Computed values

LaPtGe in I41md, (110) surface; r²SCAN; vacuum work function: 3.54 eV
tetragonal AZTS in I-4, tetragonal; r²SCAN; net spin moment: 0.00 μ_B/atom
tetragonal PtIn₂ in I4/mcm, tetragonal, (2 1 1)-oriented surface; PBE; vacuum work function: 4.03 eV
tetragonal Ti₂SnH₃ in I4/mmm, tetragonal; r²SCAN; net spin moment: 0.00 μ_B/atom